{"formula": "SbAlAs2", "sg": "P3m1", "xc": "PET-OMat-S (machine-learned potential)", "formation energy per atom [eV/atom]": 0.0}
{"formula": "TaSe2 (tantalum(IV) selenide)", "sg": "No. 194", "experiment": "density = 8.66 g/cm³ (2H), a = 3.436 Å (2H (C27))", "xc": "PBE+D3(BJ)", "density ρ [g/cm3]": 8.974, "⟨dNN⟩ [Å]": 2.594, "a [Å]": 3.425, "c-axis length [Å]": 12.34, "average of the 3 shortest interatomic distances from the Se site [Å]": 2.594}
{"formula": "GaScO3", "sg": "No. 156", "xc": "DFT (PBEsol)", "theoretical electronic band gap [eV]": 2.7}
{"formula": "Gd2PtAl12", "sg": "No. 125", "xc": "PBE+U", "formation energy per atom [eV/atom]": -0.4}
{"formula": "Cr2SiO4 (chromous orthosilicate)", "sg": "No. 70", "case": "+1.5% uniaxial strain along [001]", "xc": "DFT-LDA", "net spin moment [Bohr magnetons per atom]": 0.0}
{"formula": "TaNbSe8", "sg": "No. 89", "case": "-0.75% biaxial strain in the (001) plane", "xc": "PET-OMAD-S (machine-learned potential)", "volume [Å^3/atom]": 22}
{"formula": "CaBi3", "sg": "No. 221", "xc": "PET-MAD-S 1.6 (machine-learned potential)", "VRH shear modulus G [GPa]": 5.72, "Hill-averaged Young's modulus [GPa]": 16.52, "second-order elastic constant C11 [GPa]": 50.16, "second-order elastic constant C12 [GPa]": 47.74, "second-order elastic constant C44 [GPa]": 13.82, "VRH Poisson's ratio": 0.443}
{"formula": "YScIn2N4", "sg": "P2/m", "xc": "DFT (PBEsol)", "volume [Å^3/atom]": 13}
{"formula": "MgCrO4", "sg": "Cmcm", "case": "+1% uniaxial strain along [001]", "xc": "optB88-vdW", "hole effective mass mh* harmonically averaged over directions [m0]": 2.048}
{"formula": "Ni3SO6", "sg": "R3", "xc": "HSE06 hybrid DFT", "remark": "not the ground state", "theoretical electronic band gap [eV]": 3.0}
{"formula": "Sr2ZrRuO6", "sg": "No. 123", "xc": "SevenNet-l3i5 (machine-learned potential)", "softest optical mode frequency at q = 0 (negative if unstable) [1/cm]": -133.4}
{"formula": "CdHg3S4", "sg": "P3m1", "xc": "DFT (PBE)", "volume [Å^3/atom]": 27}
{"formula": "Fe2PtCo", "sg": "Pmm2", "xc": "PW91", "mean density of states in a window of roughly ±0.4 eV centred on EF [states/eV per atom]": 1.027, "spin polarization near EF [%]": -35.30, "maximum atom-resolved spin moment [μ_B]": 2.720}
{"formula": "Nb2Si2Ge3C", "sg": "Fmm2", "xc": "DFT (PBE)", "density ρ [g/cm3]": 5.518, "⟨dNN⟩ [Å]": 2.191, "a [Å]": 5.251, "b lattice parameter [Å]": 8.088, "c-axis length [Å]": 13.38, "d_avg (Nb site to first-shell neighbours) [Å]": 2.153}
{"formula": "Ga2SeS", "case": "sheet", "xc": "DFT (PBE)", "remark": "doubtful", "ionization energy [eV]": 5.9}
{"formula": "K5AgSe3", "sg": "No. 189", "case": "on the lattice of Rb5AgSe3", "xc": "DFT (PBE)", "theoretical minimum direct band gap [eV]": 0.912}